| Formula | Case | Functional | Remark | Result |
|---|---|---|---|---|
| a-Ga-Zn-O (cation ratio Ga:Zn = 1:2) | O atom (neighbours Ga at 1.85 Å (which has 4 O), Ga at 1.88 Å (4 O), Zn at 1.97 Å (4 O); 2.4 Å from the defect) at interstitial H (charge -1; as H on metal; nearest metals Zn at 1.6 Å, Zn at 2.0 Å, Zn at 2.4 Å, Ga at 2.5 Å and Ga at 2.9 Å) | LAK on r²SCAN geometries | such values missed their lab check; a learned potential made the glass; usually not the lowest form at this charge; includes a lasting rearrangement of the glass | ¹⁷O quadrupole coupling C_Q (eQV_zz/h) 4.19 MHz; electric field gradient asymmetry parameter 0.41 |
| lone Re adatom on a suspended h-BN sheet, one layer thick, with one SW defect | landing site when arriving from above | r²SCAN+rVV10 | this method missed its lab check | Δz from the sheet mid-plane (positive upward) 1.44 angstrom |
| amorphous In-Ga-Zn-O (In:Ga:Zn = 1:2:1) | O atom (bonded to 3 Ga; 3.50 Å from the defect) at interstitial H (charge +1; as a hydroxyl; nearest metals Ga at 2.4 Å, Ga at 2.8 Å, Ga at 2.8 Å, Zn at 2.8 Å and Ga at 2.9 Å) | r2SCAN | not checked against measurements; a learned potential made the glass; includes a lasting rearrangement of the glass; without the cell's charged background, about 0.2 eV higher per unit of positive charge; with the core hole its sign may differ | initial-state ΔBE(O 1s) vs. the O mean in the defect-free film 0.36 eV; O 1s binding energy shift in the initial-state approximation, relative to the same atom without the defect 0.12 eV |
| gaseous Te(vinyl)Cl | name: chloro(vinyl)tellurium | binary-encounter-Bethe (BEB) theory on G0W0 levels//ωB97X-D3(BJ) | not checked against measurements | Maxwellian electron-impact ionization rate coefficient at T_e = 2 eV 7.8e-16 m³/s; Maxwellian electron-impact ionization rate coefficient at T_e = 3 eV 4.9e-15 m³/s; Maxwellian electron-impact ionization rate coefficient at T_e = 5 eV 2.6e-14 m³/s; Maxwellian electron-impact ionization rate coefficient at T_e = 10 eV 1.2e-13 m³/s |